First-principles data

When FeCoMn (Pnma) (+2% strain applied along the [010] axis) is calculated with HSE, the density of states within about 0.4 eV of the Fermi level is 0.642 states/eV per atom, the energy relative to the unstrained cell is 6.184 meV/atom and the uniaxial stress, positive in tension is 10.08 GPa.
When Ag2AsF8 (C2/m) is calculated with rev-vdW-DF2, the density of states within about 0.4 eV of the Fermi level is 0.246 states/eV per atom.